First-principles data

With r2SCAN meta-GGA, we obtain for the (011) surface plane of NbW$_9$ (space group P$\bar{1}$, no. 2) a work function φ of 4.34 eV. Calculations on TaW$_2$B$_6$ (space group R$\bar{3}$m, no. 166) with r2SCAN meta-GGA yield a total magnetic moment per atom of 0.00 Bohr magnetons per atom. Calculations on the RuO$_2$(110)/PtSe$_2$ monolayer junction with r2SCAN+rVV10 yield a rigid work of separation of 0.453 J/m^2, a monolayer–substrate separation of 2.20 angstrom, a WF of the contact of 5.46 eV and a VL shift on addition of the two-dimensional layer of -0.178 eV. With r2SCAN+rVV10 with HSE06 band edges, we obtain for V(111) (Im$\bar{3}$m)/MgI$_2$(0001) (P$\bar{3}$m1) (remark: this method failed a lab check: a barrier's change between two metals on one substrate) an n-SBH of 0.471 eV and a p-SBH of 3.67 eV. With r2SCAN+rVV10, we obtain for Fm-3m BaF2(110) on Fm-3m RbH(110), fit 3 a work of separation per unit area of 0.679 J/m^2, a shortest nearest-neighbour distance across the interface of 2.66 angstrom and an interface dipole of -0.171 eV. Calculations on the Zn$_2$SnO$_4$(100) (Imma) [spinel (110)]/ZrO$_2$(100) (P4$_2$/nmc) interface with r2SCAN+rVV10 with HSE06 band edges yield a barrier height for holes going from Zn$_2$SnO$_4$ to ZrO$_2$ of 1.02 eV and a barrier height for electrons going from ZrO$_2$ to Zn$_2$SnO$_4$ of -1.86 eV. Calculations on the BeO(10$\bar{1}$0) (P6$_3$mc)/Ba$_3$TiS$_5$(001) (I4/mcm) interface with r2SCAN+rVV10 with HSE06 band edges yield a barrier height for holes going from BeO to Ba$_3$TiS$_5$ of -4.04 eV and a barrier height for electrons going from Ba$_3$TiS$_5$ to BeO of 3.35 eV. With r2SCAN+rVV10 with HSE06 band edges, we obtain for the CaO(100) (Fm$\bar{3}$m)/Li$_2$O(111) (Fm$\bar{3}$m) interface a barrier height for holes going from CaO to Li$_2$O of 0.338 eV and a barrier height for electrons going from Li$_2$O to CaO of -1.02 eV. With r2SCAN+rVV10, we obtain for a Ti$_5$Al$_2$C$_3$(0001) (R$\bar{3}$m)/AlN(0001)B (P6$_3$mc) junction, fit 2 (remark: this method failed a lab check: work of separation) a work of separation per unit area of 4.84 J/m^2. With r2SCAN meta-GGA, we obtain for BeB$_{12}$N$_2$ (space group R$\bar{3}$m, no. 166) a r2SCAN-calculated ε$_{inf}$ of 6.41. Calculations on an YSi contact to BeTe(110) with r2SCAN with HSE06 band edges (remark: this method failed a lab check: a barrier's change between two contacts on one III–V crystal; this method failed a lab check: a barrier's change between two nitrides or other such compounds on Si or Ge) yield an n-SBH of 1.25 eV and a p-SBH of 1.16 eV. With r2SCAN+rVV10 with HSE06 band edges, we obtain for C2/m TaSb2(001) on Ia-3 In2O3(110) (remark: this method failed a lab check: a barrier's change between two metals on one substrate) an n-SBH of -0.561 eV and a p-SBH of 3.16 eV. With r2SCAN+rVV10, we obtain for a Nb$_2$B$_3$(010) (Cmcm)/Ga$_2$O$_3$(01$\bar{1}$2) (R$\bar{3}$c) junction (remark: this method failed a lab check: work of separation) a work of separation per unit area of 2.81 J/m^2. Calculations on a SiC(110) (F$\bar{4}$3m)/BP(110) (F$\bar{4}$3m) junction with r2SCAN+rVV10 yield a work of separation per unit area of 4.86 J/m^2, a shortest nearest-neighbour distance across the interface of 1.68 angstrom and an interface dipole of -0.722 eV. With r2SCAN+rVV10 with HSE06 band edges, we obtain for the MgO(100) (Fm$\bar{3}$m)/LiZnN(100) (F$\bar{4}$3m) interface a barrier height for holes going from MgO to LiZnN of -2.36 eV and a barrier height for electrons going from LiZnN to MgO of 2.43 eV. With r2SCAN+rVV10, we obtain for SrCdAsF (space group P4/nmm, no. 129) an average volume per atom of 20.8 Å^3/atom.